DFT (PBEsol) run on YLaLi2Se4 in P2/m, #10 finished: lowest optical phonon at the zone centre (negative if imaginary) = 48.93 cm⁻¹, mean electronic relative permittivity = 7.120, long-wavelength refractive index (mean over directions) = 2.668